Be2CuGaTe4 (I-42m), Pd substituting for Cu, 1 in 4; DD-r2SCANH (remark: doubtful); M$_{tot}$ per cell: 1 μ_B; maximum local spin moment: 0.369 μ_B
trigonal Cd$_5$S$_5$TeZn (P3m1), gallium substitutional on cadmium (GaCd) (site 1 of 5), 1 in every 20 substituted; r2SCAN (remark: doubtful: the moment doesn't fit the electron count, so bands are partly filled on this k-mesh); M$_{tot}$ per cell: 0.556 μ_B; maximum local spin moment: 0.071 μ_B